First-principles data

We ran PET-OMAD-S (machine-learned potential) on BaMgCu (No. 129) (under biaxial strain of +1% in the (001) plane) and found that its elastic strain energy is 0.769 meV per atom and its mean in-plane normal stress in the tension-positive convention is 0.413 GPa.
When Mg2ZnAl (P63/mmc) is calculated with HSE12, the DOS near EF (about ±0.2 eV) is 0.244 states/eV per atom.
When CdSnZn2O4 (No. 25) is calculated with hybrid DFT (HSE06) (remark: doubtful: it includes the strain energy of another functional's geometry), the formation enthalpy is -1.0 eV atom⁻¹.
We ran DD-r2SCANH on Y2C3N6 (No. 12) (under biaxial strain of +1.2% in the (001) plane) and found that its calculated minimum direct energy gap is 4.554 eV.
We ran PET-OMat-S+D3(BJ) (machine-learned potential) on montroydite (mercuric oxide) and found that its lowest q = 0 optical phonon frequency ν_opt (minus sign if imaginary) is 40.33 cm-1.
We ran DFT-PBEsol on MnNi2Bi3S6 (No. 12) and found that its ρ is 6.897 g/cm³, its average nearest-neighbour interatomic distance is 2.412 angstrom, its unit-cell edge length a is 5.896 angstrom, its lattice constant b is 10.23 angstrom, its c-axis length is 8.185 angstrom and its lattice parameter β (conventional cell) is 104.7 °.
When Mo2O2ICl7 (P1) (+1.5% biaxial strain in the (100) plane, other dimensions held) is calculated with r2SCAN+rVV10, the calculated VBM–CBM gap is 0.8 eV.
When Ti3Co2PtSi3 (No. 8) (+3% [001] uniaxial strain, lateral dimensions fixed) is calculated with CHGNet 0.3.0 (machine-learned potential), the elastic strain energy is 8.035 meV per atom and the uniaxial stress (+ tensile, − compressive) is 5.470 GPa.
When Ba3CaSn2O9 (No. 164) (under biaxial strain of -3% in the (10-10) plane) is calculated with vdW-DF2, the DOS near EF (about ±0.4 eV) is 0.876 states/eV per atom, the elastic strain energy is 16.60 meV per atom and the mean in-plane normal stress in the tension-positive convention is -5.370 GPa.
When MgPt2 (No. 227) is calculated with EAM (force field), the lowest q = 0 optical phonon frequency ν_opt (minus sign if imaginary) is 63.42 cm-1.
When CdGePAs (No. 7) is calculated with PET-OMAD-S (machine-learned potential), the K0 is 65 GPa.
When BaGdS2 (No. 166) (under biaxial strain of -3.6% in the (0001) plane, other dimensions fixed) is calculated with PET-OMat-S (machine-learned potential), the elastic strain energy is 29.71 meV per atom and the mean in-plane normal stress in the tension-positive convention is -5.310 GPa.